## sapphire (Al2O3), aluminum-site vanadium, charge +2, atom: O with 1 V at 1.77 Å and 3 Al at 1.93 to 2.13 Å, 1.8 Å from the defect
DFT-r2SCAN results
Bader charge of O (ground state): -1.30 e
change in the Bader charge of O (from the perfect crystal): 0.37 e

## monoclinic InGaZnO4 (P2/m, #10), native oxygen interstitial (O_i), Ga and Zn ordered in rows, charge -2
DFT-r2SCAN results
Bader charge of O (one atom 5.0 Å from the defect's centre): -1.30 e

## α-cristobalite SiO2(101) with 4.9 single silanols per nm², surface O atom (bonded to Si, and to Zr of the adsorbate; 0.3 Å below the adsorbate-free surface's top heavy atom) beside reacted Zr(NMe2)4 (turned into C8H26N4Zr (with H2 from the slab, on O)), coverage 0.61 per nm²
r2SCAN on r2SCAN+rVV10 geometries results
remark: other products may be lower
Bader charge of O (ground state): -1.48 e
Bader charge of O (with the core hole, counting its charge): -0.85 e

## hydroxylated monoclinic HfO2(-111), with 2.3 terminal OH and 2.3 bridging OH per nm², O atom (bonded to Ru, and to Hf of the surface; one of 2 alike) of intact adsorbed RuO4, coverage 0.76 per nm²
r2SCAN on r2SCAN+rVV10 geometries results
Bader charge of O (ground state): -0.81 e
range of the initial-state O 1s shifts over the like atoms (highest less lowest): 0.12 eV